formula & symmetry & system & functional & result \\
\hline
In3GaO6 & R3 & temperature: 300, carriers: electrons, doping: 19 & AMSET in r²SCAN with spin-orbit coupling & mobility of electrons at 300 K by AMSET 392 cm²/(V s); Seebeck coefficient with 10¹⁹ electrons per cm³ at 300 K by AMSET -96 μV/K; peak power factor with electrons at 300 K by AMSET 3.6 μW/(cm K²) \\
Pd$_{4}$H$_{3}$ & R-3m & - & rev-vdW-DF2 & volume 9.7 Å³/atom \\
NdB3O6 & Pbcn & - & r2SCAN & density 3.72 g/cm³; energy above competing phases 61 meV/atom \\
BeZnGe$_{2}$N$_{4}$ & I-4 & - & r2SCAN & bulk modulus 197 GPa \\